Simulation summary

orthorhombic Ba3Ti2PbO9 (space group #38), neutral missing Ba atom (v_Ba) (site 2 of 2), calculated in a cell of 30 atoms by r²SCAN → mean outward relaxation of the nearest neighbours around the defect 0.033 Å, largest displacement of a host atom 0.121 Å
tetragonal Cd2GeSe4 (space group #121), (101)-oriented surface, d_slab = 10.5 Å by r²SCAN+rVV10 → calculated direct band gap 2.143 eV
tetragonal Fe5PtPd3Ni (space group #99), (110)-oriented surface, d_slab = 3.7 Å by HSE03 (remark: doubtful: it includes the strain energy of another functional's geometry) → E_surf 1.69 J m-2
tetragonal Cr2CoB2 (space group #127), (101)-oriented surface, d_slab = 7.8 Å by r²SCAN+rVV10 → workfunction 4.18 eV
tetragonal RuCo4Ni2 (space group #107), (100)-oriented surface, d_slab = 5.0 Å by r²SCAN (remark: doubtful: the cells may differ in a second way, such as a distortion that only some of them made, so their differences needn't come from the stated change) → total magnetic moment per atom 1.44 μB per atom
monoclinic Cu2Hg4Al2Te3Se5 (space group #6) by r²SCAN → energy relative to the composition-weighted average of CuHg2AlTe4 and CuHg2AlSe4 in their Pmn21 forms 21.69 meV per atom
MgZn4O5 (space group Immm) by GW (G0W0 from HSE06) → calculated largest energy gap near the Fermi level 3.817 eV, calculated E_LUMO − E_HOMO 3.817 eV; vs experimental value: Zn0.8Mg0.2O (alloy, wurtzite, P63mc): optical gap = 3.75 eV (film, 300 K, nominal composition, Mg fraction 0.1725 by EDX, Tauc plot of absorption)
orthorhombic ZnGeSbP (space group #24) by PET-OMat-S (machine-learned potential) → transverse acoustic velocity v_T in polycrystalline form 2.482 km/s, Θ_D (elastic) 281.8 K
magnesium aluminate spinel, Hg incorporated on the Al sublattice (Hg_Al), 1-in-16 replacement by WC → total magnetization of the cell 1 μB, maximum local spin moment 0.190 μB
tetragonal lithium hexafluorostannate (space group #136), (001)-oriented surface, d_slab = 13.8 Å by LDA → E_surf 0.47 J m-2
Fe3Ni (space group I4/mmm), Au substituting for Ni, 1 in 9 by r²SCAN → a-axis length 3.484 Å, unit-cell parameter c 7.835 Å, average of the 12 shortest interatomic distances from the doping site 2.634 Å, relative change in mean atomic volume 1.848 %
orthorhombic Mg2LaPt (space group #63) by PBEsol → heat of formation -0.68 eV per atom
tetragonal strontium trisulfide (space group #113) by r²SCAN+D4 → effective mass of electrons 0.62 m₀
rhombohedral WSTe (space group #160), two-dimensional crystal, 2L by MGGAC (remark: doubtful) → IP 3.98 eV
monoclinic Mg3S2Se (space group #9), (010)-oriented surface, d_slab = 12.2 Å by HISS → calculated E_g 4.46 eV
rhombohedral CaHf4S8 (space group #166), Ti incorporated on the Hf sublattice (Ti_Hf) (site 1 of 2), 1-in-8 replacement by PBEsol+DMFT → largest long-lived d-shell local moment in the paramagnetic state 0.682 μB, maximum instantaneous local moment of a d shell 1.619 μB
famatinite Cu3SbS4, Te incorporated on the S sublattice (Te_S), 1-in-16 replacement by r²SCAN → a-axis length 5.417 Å, unit-cell parameter c 10.83 Å, average of the 4 shortest interatomic distances from the doping site 2.592 Å, relative change in mean atomic volume 2.531 %
monoclinic SrZrAs2O8 (space group #12) by PBEsol → volume per atom 15.0 Å³/atom
tetragonal Ca4MgAg5 (space group #123), Sc incorporated on the Ca sublattice (Sc_Ca) (8-fold site), 1-in-16 replacement by r²SCAN+SOC (remark: doubtful: it includes the strain energy of another functional's geometry) → substitution energy E_sub 0.11 eV
orthorhombic SrCo2Ga5 (space group #71), (100)-oriented surface, d_slab = 7.9 Å by r²SCAN → E_surf 1.26 J m-2
double perovskite Ba2CoMoO6, Nb incorporated on the Mo sublattice (Nb_Mo), 1-in-4 replacement by r²SCAN → density of states within about 0.4 eV of the Fermi energy 0.274 states/eV per atom, spin polarization around the Fermi energy -99.74 %, total magnetization of the cell 13 μB, maximum local spin moment 2.834 μB
monoclinic Sr5Ca2 (space group #12), (001)-oriented surface, d_slab = 9.1 Å by r²SCAN → E_surf 0.47 J m-2
Y6Te3Se2 (space group C2/m), neutral Y vacancy (next to 3 Se and 3 Te), 33-atom cell by r²SCAN → mean outward relaxation of the nearest neighbours around the defect -0.018 Å, largest displacement of a host atom 0.077 Å
rhombohedral Sc4IrCu2In (space group #166), (11-20)-oriented surface, d_slab = 4.6 Å by r²SCAN → workfunction 3.42 eV